Calculated properties

Formula, Space group, System, Functional, Remark, E_form [eV per atom], experimental value
YPd5S, P4/mmm, -, BEEF-vdW, -, -0.58, -
Ga2B2NAs3, Amm2, -, optB88-vdW, -, 0.18, -
CaRu2BSi2, #123, -, r2SCAN meta-GGA, -, -0.59, -
KAg3S2, #166, -, r2SCAN meta-GGA, -, -0.36, -
Pt2PdNi3, #156, -, DFT (PBEsol), -, 0.04, -
RuPt2AgCu4, #166, -, BEEF-vdW, doubtful: it includes the strain energy of another functional's geometry, 0.10, -
ScAgHfSe4, #74, -, MACE-MPA-0+D3(BJ) (machine-learned potential), -, -1.21, -
TiRuNi3In3, #38, -, r2SCAN meta-GGA, -, -0.22, -
Na4GaI5, #12, -, r2SCAN meta-GGA, -, -1.36, -
ZnIr2Ge, #225, -, DFT-LDA, doubtful: it includes the strain energy of another functional's geometry, -0.20, -
Rb3SbBr6, #225, -, DFT (PBEsol), -, -1.39, -
Ir8Co, #139, -, HSE06 hybrid DFT, -, 0.12, -
β-berlinite (aluminium phosphate), -, -, r2SCAN meta-GGA, -, -2.92, "AlPO4 (hexagonal, P3121): formation enthalpy -1734 kJ/mol (298.15 K)"
Hf5ZrAlAs2, #38, -, HSE06 hybrid DFT, -, -0.73, -
TiCo3, #166, -, SevenNet-l3i5 (machine-learned potential), -, -0.30, -
Ni5In2Bi, #139, -, SCAN, doubtful: it includes the strain energy of another functional's geometry, 0.18, -
TaAu3, Fm-3m, -, MACE-MPA-0 (machine-learned potential), -, 0.06, -
MoPtAl, #65, -, HSE06 hybrid DFT, -, -0.49, -
MgZrIrRh, #111, -, r2SCAN meta-GGA, -, -0.82, -
MoVGaC, P-3m1, -, RPA@r2SCAN, -, -0.35, -
HfZrSe6, Pm, -, r2SCAN+D3(BJ), -, -1.22, -
La3TiO, Pm-3m, -, r2SCAN meta-GGA, doubtful: it includes the strain energy of another functional's geometry, -1.07, -
Fr3CuAg2Bi2, P-1, P-1 order with 33% unlike pairs, r2SCAN meta-GGA, doubtful: it includes the strain energy of another functional's geometry, -0.24, -
BaCa3O4, Cmmm, -, HSE06 hybrid DFT, -, -2.83, -
SrMg2Ir4Si4, I-42m, -, HSE06 hybrid DFT, doubtful: it includes the strain energy of another functional's geometry, -0.83, -
Al3NbO7, #62, -, MACE-MPA-0 (machine-learned potential), -, -2.79, -
Zr3MnAl3Si2, P-62m, -, BLYP, -, -0.54, -
NaBa2Sr2B3N6, #69, -, HSE06 hybrid DFT, -, -1.06, -
Ba5As2OSe, #123, -, HSE06 hybrid DFT, -, -1.76, -
YS (yttrium monosulfide), #194, NiAs-type input structure, r2SCAN meta-GGA, -, -2.16, -
MgZrSe2, #194, -, vdW-DF2, -, -1.21, -
Ca5MnSe6, #12, -, r2SCAN meta-GGA, -, -2.06, -